crystal	symmetry	case	functional	remark	γ<sub>surf</sub> [J/m²]
hexagonal Pt<sub>2</sub>YB (20-23) surface	P6<sub>2</sub>22	-	r2SCAN meta-GGA	-	1.95
triclinic Nb<sub>2</sub>AlLi<sub>7</sub>O<sub>10</sub> (1 -1 3) surface	P-1	-	r2SCAN meta-GGA	-	0.96
hexagonal Zr<sub>4</sub>C<sub>3</sub>As (10-11) surface	P6<sub>3</sub>/mmc	-	r2SCAN meta-GGA	-	2.10
Y4HfN5	C2/m	(31-2) surface	r2SCAN meta-GGA	-	1.22
triclinic Ir<sub>15</sub>TbLa<sub>16</sub>O<sub>48</sub> (0 1 -2) surface	P1	-	r2SCAN meta-GGA	may be polar	1.47
cubic IrNi<sub>6</sub>Sb (1 1 1) surface	Fm-3m	-	r2SCAN meta-GGA	-	1.54
cubic Pb<sub>3</sub>Hg (2 1 1) surface	Pm-3m	-	r2SCAN meta-GGA	-	0.36
orthorhombic perovskite calcium manganate (0 0 1) surface	-	-	r2SCAN meta-GGA	-	1.36
Hg5Ga2Se8	I-4m2	(001) surface	r2SCAN meta-GGA	may be polar	0.79
Ni4GeAs	Pnma	(110) surface, no spin	r2SCAN meta-GGA	-	1.11
rhombohedral OsRe<sub>3</sub>ZrY (11-23) surface	R3m	-	r2SCAN meta-GGA	-	2.64
triclinic TcSn<sub>15</sub>Zr<sub>8</sub>O<sub>47</sub>F (1 0 1) surface	P1	-	r2SCAN meta-GGA	-	1.17
orthorhombic NiCo<sub>2</sub>Si<sub>6</sub> (0 1 0) surface	Immm	no spin	r2SCAN meta-GGA	-	1.84
monoclinic TaTi<sub>2</sub>O<sub>6</sub> (0 2 1) surface	C2/m	-	r2SCAN+U	-	1.08
rhombohedral BeZnSiO<sub>4</sub> (10-11) surface	R3	-	r2SCAN meta-GGA	-	1.33
Mn15Si17O48	P1	(100) surface	r2SCAN+U	may be polar	0.94
orthorhombic Hf<sub>3</sub>GeSi<sub>5</sub> (1 0 1) surface	F222	-	r2SCAN meta-GGA	-	1.74
orthorhombic In<sub>4</sub>Pt<sub>2</sub>Y<sub>5</sub> (1 2 0) surface	Pbam	-	r2SCAN meta-GGA	-	1.23
monoclinic Mg<sub>3</sub>Bi<sub>4</sub>Te<sub>9</sub> (0 0 1) surface	C2/m	-	r2SCAN+rVV10	-	0.29
3R-tungsten disulphide (11-20) surface	-	-	r2SCAN+D4	-	2.20
orthorhombic Ni<sub>6</sub>NbTi (0 0 1) surface	Pmm2	no spin	r2SCAN meta-GGA	-	2.37
tetragonal WCuCsTe<sub>4</sub> (3 1 0) surface	I-4	-	r2SCAN meta-GGA	may be polar	0.16
cubic W<sub>2</sub>Al<sub>2</sub>Cu<sub>3</sub>O<sub>12</sub> (2 0 1) surface	Pn-3	-	r2SCAN+U	perhaps lowered by a distortion	1.61
Li3IrPd4Zn4In4	Fm-3m	(111) surface	r2SCAN+rVV10	-	1.15
Ba4Zn4Ge19	I-43m	(110) surface	r2SCAN meta-GGA	may be polar	0.83
tetragonal Ni<sub>2</sub>AcAs<sub>2</sub> (1 0 3) surface	I4/mmm	no spin	r2SCAN meta-GGA	-	0.68
cubic Os<sub>2</sub>ReHf<sub>3</sub>N (1 1 1) surface	Fd-3m	-	r2SCAN meta-GGA	-	2.70
rhombohedral PtNi<sub>3</sub>Mg<sub>2</sub> (11-29) surface	R-3m	-	r2SCAN meta-GGA	-	1.77
tetragonal OsFeW<sub>2</sub>Ge<sub>2</sub> (1 0 0) surface	P-4m2	no spin	r2SCAN meta-GGA	-	2.78
rhombohedral PtNi (02-21) surface	R-3m	-	r2SCAN meta-GGA	-	2.10
hexagonal Y<sub>2</sub>NaS<sub>3</sub> (0001) surface	P6<sub>3</sub>/mmc	another cut	r2SCAN meta-GGA	-	0.68
cubic WNaO<sub>3</sub> (2 1 0) surface	Pm-3m	-	r2SCAN meta-GGA	-	1.43